Computed values

MACE-MPA-0+D3(BJ) (machine-learned potential) run on Al2TeSBr2 (P-1, #2) finished: ΔEf = -1.05 eV per atom
MACE-MPA-0 (machine-learned potential) run on TaNO (C2/m, #12) finished: ΔEf = -2.04 eV per atom